Simulation summary

- rutile vanadium(IV) oxide (001) surface, thickness t = 5.7 Å: GGA-PBE E_vac − E_F 4.86 eV; vs lab value: VO2 (P21/c): work function 4.81 eV
- 4H(b)-tantalum(IV) selenide, two-dimensional crystal, 1 ML: PBE+D3(BJ) E_vac − E_F 4.62 eV
- ZrSnS4 in P2/m, sheet, 2 layers: LDA (remark: doubtful) E_vac − E_F 6.52 eV
- LaMn2Ge2 in I4/mmm, (101) surface, 11.3 Å film: GGA-PBE E_vac − E_F 4.29 eV
- alpha-zirconium (10-11) surface in P6_3/mmc, No. 194, thickness t = 9.9 Å: r²SCAN E_vac − E_F 3.83 eV; vs lab value: Zr (P63/mmc): work function 4.21 eV (polycrystal, thermionic)
- rock salt indium(II) telluride (110) surface, thickness t = 4.4 Å: LDA E_vac − E_F 4.63 eV
- NbTi3 (100) surface in I4/mmm, No. 139, thickness t = 3.9 Å: GGA-PBEsol E_vac − E_F 4.21 eV
- Ti5C2N3 in C2/m, (100) surface, 13.1 Å film: GGA-PBEsol E_vac − E_F 3.84 eV
- ordered Hf0.5Ti0.5Si (100) surface in Pmn2_1, No. 31, thickness t = 7.4 Å: revPBE E_vac − E_F 3.43 eV
- Ru2Si (100) surface in Pnma, No. 62, thickness t = 10.5 Å: r²SCAN E_vac − E_F 4.41 eV
- hexagonal WSi2 in P6222, (0001) surface, 8.8 Å film: GGA-PBEsol E_vac − E_F 4.36 eV; vs lab value: WSi2 (I4/mmm): work function 4.62 eV
- hexagonal niobium disilicide (0001) surface, thickness t = 10.9 Å: GGA-PBEsol E_vac − E_F 4.13 eV; vs lab value: NbSi2 (P6222): work function 4.34 eV
- CoTi (110) surface in Pm-3m, No. 221, thickness t = 4.2 Å: RPBE (remark: doubtful) E_vac − E_F 3.51 eV
- Al2CNTi4 (10-10) surface in P-3m1, No. 164, thickness t = 7.8 Å: GGA-PBE E_vac − E_F 3.65 eV
- NbSe4W, Bi-on-Nb substitution (Bi_Nb) in a sheet, x_Bi = 16.7%: GGA-PBEsol (remark: doubtful) E_vac − E_F 5.39 eV
- zirconium(IV) telluride (ZrTe2) in P-3m1, No. 164, two-dimensional crystal, N = 4 layers: WC E_vac − E_F 4.96 eV
- CoIrSi2 (100) surface in P2_1, No. 4, thickness t = 9.1 Å: RPBE E_vac − E_F 4.67 eV
- ordered PbS0.5Se0.5 (11-20) surface in R-3m, No. 166, thickness t = 6.4 Å: r²SCAN E_vac − E_F 4.33 eV
- PtRu3 (111) surface in Pm-3m, No. 221, thickness t = 8.8 Å: GGA-PBE E_vac − E_F 5.26 eV
- PdAu in R-3m, (11-20) surface, 4.3 Å film: GGA-PBE E_vac − E_F 5.02 eV
- ZrTiN2 in Pmmn, (010) surface, 4.5 Å film: optB86b-vdW E_vac − E_F 3.00 eV
- ordered Ta0.5Nb0.5Tc, film with its surfaces parallel to the (110) planes, ~9 Å thick, outermost Ta replaced by Hf: rev-vdW-DF2 E_vac − E_F 4.68 eV
- MnP-type platinum monosilicide (010) surface, thickness t = 3.6 Å: RPBE E_vac − E_F 4.91 eV; vs lab value: PtSi (Pnma): work function 4.97 eV
- lautite (AsCuS), (001)-oriented surface, thickness t = 10.7 Å: GGA-PBEsol E_vac − E_F 4.87 eV
- Co2AlBi in P21, (001) surface, 15.0 Å film: GGA-PBEsol E_vac − E_F 3.94 eV
- Sc2Ni2Sn in P4/mbm, (100) surface, 10.7 Å film: r²SCAN E_vac − E_F 3.23 eV
- hcp gold (0001) surface in P6_3/mmc, No. 194, thickness t = 12.2 Å: GGA-PBE E_vac − E_F 5.29 eV; vs lab value: Au (phase not stated): work function 5.1 eV (typical value, very clean surface)
- AlB2-type titanium diboride (11-20) surface, thickness t = 6.0 Å: GGA-PBE E_vac − E_F 4.66 eV; vs lab value: TiB2 (P6/mmm): work function 4.1 eV (298 K)
- hcp elemental cadmium (0001) surface, thickness t = 10.6 Å: SCAN (remark: doubtful: the k-mesh, or the interpolation on it, may be too coarse) E_vac − E_F 4.01 eV; vs lab value: Cd (hexagonal close-packed, P63/mmc): work function 4.07 eV (photoelectric)
- CaSi2, (11-20) film, about 12 Å thick, with La for the outermost Ca: GGA-PBEsol E_vac − E_F 3.77 eV
- Y2Se3, neutral Y vacancy in a sheet, 35-atom cell: vdW-DF-C09 (remark: doubtful) E_vac − E_F 6.54 eV
- B2CTe in R3m, sheet, 1 layer: rev-vdW-DF2 (remark: doubtful) E_vac − E_F 3.19 eV